Formula; Case; Method; Remark; Result
amorphous Ga2O3; "Ga atom (bonded to 4 O; to 5 O without the defect; 2.49 Å from the defect) at an O vacancy (charge +2; the missing O was bonded to 4 Ga; nearest metals Ga at 2.0 Å, Ga at 2.1 Å, Ga at 2.5 Å, Ga at 2.7 Å and Ga at 3.1 Å)"; HSE06 on r2SCAN geometries; "such values missed their lab check; a learned potential made the glass"; C_Q(⁷¹Ga) 14.5 MHz
amorphous 1:4:1 indium-gallium-zinc oxide; "Ga atom (neighbours O at 1.94, 1.95, 1.99, 2.13 and 2.14 Å; H at 1.66 Å; nearest metal Zn at 2.63 Å; 1.66 Å from the defect) at an O vacancy holding two H (charge 0; as two H on metals; the missing O was bonded to 3 Ga and 1 Zn; nearest metals Ga at 1.7 Å, Ga at 2.0 Å, Ga at 2.4 Å, Zn at 2.7 Å and Ga at 3.5 Å)"; LAK on r2SCAN geometries; "such values missed their lab check; a learned potential made the glass"; "C_Q(⁷¹Ga) -18.6 MHz; asymmetry parameter η of the electric field gradient tensor 0.46"
indium gallium oxide (amorphous, 1 In per 5 Ga); "Ga atom (bonded to 5 O; to 4 O without the defect; 3.93 Å from the defect) at an O vacancy (charge +2; the missing O was bonded to 3 Ga; nearest metals Ga at 1.8 Å, Ga at 1.9 Å, Ga at 3.3 Å, Ga at 3.5 Å and Ga at 3.6 Å)"; LAK on r2SCAN geometries; "such values missed their lab check; a learned potential made the glass; includes a lasting rearrangement of the glass"; C_Q(⁷¹Ga) 21.8 MHz
gallium zinc oxide (amorphous, 1 Ga per 2 Zn); Ga atom (bonded to 4 O at 1.83 to 1.88 Å) (the lower in coupling of 2 such), undefected host, quenched structure no. 6; HSE06 on r2SCAN geometries; "such values missed their lab check; a learned potential made the glass"; C_Q(⁷¹Ga) -13.2 MHz
gallium zinc oxide (amorphous, 5 Ga per 1 Zn); Ga atom (bonded to 5 O at 1.87 to 1.95 Å), undefected host, quenched structure no. 7; r2SCAN; "such values missed their lab check; a learned potential made the glass"; "C_Q(⁷¹Ga) 24.3 MHz; asymmetry parameter η of the electric field gradient tensor 0.54"
gallium zinc oxide (amorphous, 1 Ga per 1 Zn); Ga atom (bonded to 5 O at 1.88 to 2.18 Å), undefected host, quenched structure no. 3; HSE06 on r2SCAN geometries; "such values missed their lab check; a learned potential made the glass"; C_Q(⁷¹Ga) 31.8 MHz
indium gallium oxide (amorphous, 1 In per 2 Ga); "Ga atom (bonded to 4 O; 3.57 Å from the defect) at interstitial H (charge -1; as H on metal; nearest metals Ga at 1.7 Å, In at 2.1 Å, Ga at 2.5 Å, Ga at 3.1 Å and Ga at 3.4 Å)"; HSE06 on r2SCAN geometries; "such values missed their lab check; a learned potential made the glass; usually not the lowest form at this charge"; C_Q(⁷¹Ga) 21.3 MHz
amorphous 3:2:1 indium-gallium-zinc oxide; "Ga atom (bonded to 4 O; 3.99 Å from the defect) at an O vacancy (charge 0; the missing O was bonded to 2 In, 1 Ga and 1 Zn; nearest metals In at 1.7 Å, Ga at 1.8 Å, Zn at 2.2 Å, In at 2.4 Å and In at 3.4 Å)"; HSE06 on r2SCAN geometries; "such values missed their lab check; a learned potential made the glass"; C_Q(⁷¹Ga) 11.8 MHz
gallium zinc oxide (amorphous, 2 Ga per 1 Zn); "Ga atom (with a share of the trapped electrons; neighbours O at 1.85, 1.85 and 2.19 Å; nearest metal Zn at 2.39 Å; 2.82 Å from the defect) at interstitial H (charge -1; as a hydroxyl; nearest metals Ga at 2.5 Å, Zn at 2.5 Å, Ga at 2.5 Å, Ga at 2.7 Å and Ga at 2.8 Å)"; HSE06 on r2SCAN geometries; "such values missed their lab check; a learned potential made the glass; metals trap two of the electrons"; "C_Q(⁷¹Ga) 44.7 MHz; asymmetry parameter η of the electric field gradient tensor 0.56"
amorphous 1:1:2 indium-gallium-zinc oxide; "Ga atom (neighbours O at 1.84, 1.85 and 1.92 Å; H at 1.55 Å; nearest metal Ga at 2.99 Å; 1.55 Å from the defect) at an O vacancy holding one H (charge -1; as H on metal; the missing O was bonded to 1 In, 1 Ga and 1 Zn; nearest metals Ga at 1.7 Å, In at 2.2 Å, Zn at 2.4 Å, Zn at 3.1 Å and Zn at 3.2 Å)"; LAK on r2SCAN geometries; "such values missed their lab check; a learned potential made the glass; it may ionize in a larger cell; metals trap two of the electrons, and in HSE06 such forms are almost never as stable as charge +1; the sign means little, as η is near 1"; "C_Q(⁷¹Ga) -20.3 MHz; asymmetry parameter η of the electric field gradient tensor 0.93"
amorphous InGaZnO₄ with a low mass density of 5.53 g cm⁻³; "Ga atom (bonded to 5 O; 2.86 Å from the defect) at interstitial H (charge +1; as a hydroxyl; nearest metals Ga at 2.3 Å, Zn at 2.4 Å, Zn at 2.5 Å, Zn at 2.5 Å and Ga at 2.9 Å)"; r2SCAN; "such values missed their lab check; a learned potential made the glass"; "C_Q(⁷¹Ga) -17.6 MHz; asymmetry parameter η of the electric field gradient tensor 0.62"
amorphous 2:3:1 indium-gallium-zinc oxide; "Ga atom (bonded to 4 O; 3.55 Å from the defect) at an O vacancy (charge +2; the missing O was bonded to 1 In and 2 Ga; nearest metals Ga at 1.9 Å, Ga at 2.3 Å, In at 2.5 Å, In at 3.0 Å and Ga at 3.2 Å)"; LAK on r2SCAN geometries; "such values missed their lab check; a learned potential made the glass"; C_Q(⁷¹Ga) -19.0 MHz
indium gallium oxide (amorphous, 2 In per 1 Ga); "Ga atom (bonded to 4 O; to 5 O without the defect; 2.42 Å from the defect) at interstitial H (charge -1; as a hydroxyl; nearest metals Ga at 2.4 Å, In at 2.5 Å, In at 2.7 Å, In at 2.7 Å and In at 2.8 Å)"; HSE06 on r2SCAN geometries; "such values missed their lab check; a learned potential made the glass; metals trap two of the electrons, and in HSE06 such forms are almost never as stable as charge +1"; C_Q(⁷¹Ga) 21.8 MHz
amorphous In-Ga-Zn oxide (In:Ga:Zn = 1:2:1); Ga atom (bonded to 5 O at 1.85 to 2.14 Å), defect-free, quenched sample 7; HSE06 on r2SCAN geometries; "such values missed their lab check; a learned potential made the glass"; C_Q(⁷¹Ga) -23.8 MHz
indium gallium oxide (amorphous, 1 In per 1 Ga); Ga atom (bonded to 5 O at 1.81 to 2.09 Å), undefected host, quenched structure no. 8; HSE06 on r2SCAN geometries; "such values missed their lab check; a learned potential made the glass"; C_Q(⁷¹Ga) -15.9 MHz
amorphous 1:3:2 indium-gallium-zinc oxide; "Ga atom (bonded to 4 O; 3.35 Å from the defect) at interstitial H (charge -1; as H on metal; nearest metals Ga at 1.6 Å, Zn at 2.3 Å, Zn at 2.4 Å, Ga at 2.7 Å and Zn at 3.1 Å)"; r2SCAN; "such values missed their lab check; a learned potential made the glass; usually not the lowest form at this charge"; "C_Q(⁷¹Ga) -8.6 MHz; asymmetry parameter η of the electric field gradient tensor 0.69"